## Ruddlesden-Popper Sr$_{2}$SnO$_{4}$ in I4/mmm, +2% biaxial strain parallel to (100), zero out-of-plane strain
rigid-ion Morse (force field) results
E$_{strained}$ − E$_{unstrained}$: 9.456 meV/atom
⟨σ$_{∥}$⟩ (tension positive): 4.758 GPa

## ordered PbSe$_{0.5}$Te$_{0.5}$ in R$\bar{3}$m
DFT-PBE results
V/N: 32.6 A^3/atom

## Ni$_{4}$AgCuSn$_{2}$ in P4/mmm
DFT-PBEsol results
lowest zone-center optical phonon frequency (negative if imaginary): 60.40 cm⁻¹

## CrCoSn$_{2}$ in P2/m
MACE-MPA-0 (machine-learned potential) results
V/N: 18.2 A^3/atom

## Li$_{2}$VAlO$_{4}$ in P2/m
DFT-PBEsol results
maximum site-projected spin moment: 1.791 μ_B

## ordered Nb$_{0.8}$Ta$_{0.2}$N in I4/mmm
PET-OMat-S (machine-learned potential) results
lowest zone-center optical phonon frequency (negative if imaginary): 34.95 cm⁻¹

## Pb$_{3}$ZrTi$_{2}$O$_{9}$ in Pmm2, biaxially strained by +1% in the (001) plane
PET-MAD-S 1.6 (machine-learned potential) results
V/N: 13.6 A^3/atom

## Mg2EuCu9 in P63/mmc
r2SCAN+D3(BJ) results
maximum site-projected spin moment: 6.662 μ_B

## AuHO$_{2}$, nanosheet, ε$_{xx}$ = +1.5%, other strain components zero, x ∥ shortest lattice vector
PET-OMat-S+D3(BJ) (machine-learned potential) results
E$_{strained}$ − E$_{unstrained}$: 2.068 meV/atom
uniaxial stress as force per unit width (positive for tension): 1.314 N/m

## HfTiVN$_{3}$ in P3m1, biaxially strained by +1.6% in the (10$\bar{1}$0) plane
PET-OMat-S (machine-learned potential) results
V/N: 10.3 A^3/atom

## cubic antiperovskite Ba$_{3}$NAs, uniaxial [111] strain of +1%, laterally clamped
DFT-PBEsol results
E$_{strained}$ − E$_{unstrained}$: 0.609 meV/atom
σ (uniaxial, tension positive): 0.737 GPa

## Mg$_{2}$OsH$_{6}$ in Fm$\bar{3}$m
optB88-vdW results
lowest zone-center optical phonon frequency (negative if imaginary): -164.4 cm⁻¹

## MoS2, sheet
DFT (r2SCAN) results
E$_{vac}$ − E$_{VBM}$: 6.09 eV

## double perovskite Sr$_{2}$AlSbO$_{6}$
HSE06@PBE results
theoretical smallest direct gap: 3.582 eV

## PtS$_{2}$, nanosheet, in-plane ε$_{xx}$ = ε$_{yy}$ = +4%
DFT-PBEsol results
theoretical band gap E$_{g}$: 1.45 eV

## AgAuCu$_{3}$Al$_{5}$ in Cm
DFT-PBE results
distance from aluminum to the closest atom in its first coordination shell: 2.429 Å
first-shell Al bond distance (max.): 3.196 Å